{"formula": "Br2 Ca1 Cl2 Rb2", "sg": "I4/mmm", "xc": "LDA+U", "remark": "doubtful", "hole mass (harmonic mean over directions) [m_e]": 2.098}
{"formula": "bismuth niobium oxide (BiNbO4)", "sg": "I41/a", "xc": "AM05", "hole mass (harmonic mean over directions) [m_e]": 1.241}
{"formula": "Ag2 Ba1 S1 Se1 Si1 Te2", "sg": "Cm", "xc": "DFT-PBEsol", "hole mass (harmonic mean over directions) [m_e]": 0.385, "highest zone-centre vibration of the computed cell [cm⁻¹]": 490.8}
{"formula": "Bi1 O8 Sb1 Sc2", "sg": "Immm", "xc": "DFT-PBEsol", "hole mass (harmonic mean over directions) [m_e]": 1.589, "shear modulus (Hill average) [GPa]": 81.05, "Young's modulus (Hill average) [GPa]": 210.0, "Poisson's ratio (Hill average)": 0.295, "longitudinal speed of sound in a polycrystal [km/s]": 6.737}
{"formula": "Sc2AsPO6", "sg": "R3m", "xc": "DFT-r2SCAN", "hole mass (harmonic mean over directions) [m_e]": 4.664, "highest zone-centre vibration of the computed cell [cm⁻¹]": 850.0, "energy of mixing from ScAsO3 and ScPO3 in the R3m structure [meV/atom]": 4.131}
{"formula": "copper manganese zirconium sulfide (Cu2MnZrS4)", "sg": "Fmm2", "xc": "DFT-HSE06", "hole mass (harmonic mean over directions) [m_e]": 1.449, "largest spin moment on one atom [μB]": 4.443}
{"formula": "potassium actinium lutetium selenide (K2AcLuSe4)", "sg": "P2/m", "xc": "DFT-r2SCAN", "hole mass (harmonic mean over directions) [m_e]": 0.555}
{"formula": "silver cadmium zirconium sulfide (Ag2CdZrS4)", "sg": "I-42m", "xc": "DFT-PBEsol", "hole mass (harmonic mean over directions) [m_e]": 1.463, "shear modulus (Hill average) [GPa]": 9.48, "Young's modulus (Hill average) [GPa]": 27.08, "elastic constant C11 [GPa]": 75.00, "elastic constant C12 [GPa]": 63.79}